α-cristobalite SiO2(101) surface with 4.9 single silanol groups per nm², band of the symmetric Si-H stretch of SiH2 bonded to I and O (one mode per cell) at the reacting site before the step O-SiH2I* + H2O → O-SiH2(OH)* + HI (earlier: SiH2I2 binds at O-H and loses I as HI), 1.6 nm² per periodic cell; rev-vdW-DF2; mean bond distance of the stretching bonds: 1.483 Å
otherwise H-covered Si(001)-2×1, band of the symmetric Si-H stretch of SiH3 bonded to Ge (one mode per cell) at the reacting site after the step SiH4(g) → SiH3* + H* (at the two atoms of one dimer (bare Ge and bare Ge)), 2.4 nm² cell; r²SCAN+rVV10 (remark: the product may have lower forms); mean bond distance of the stretching bonds: 1.484 Å; axial component of the bond's Cartesian interatomic force constant: 16.7 eV/Å²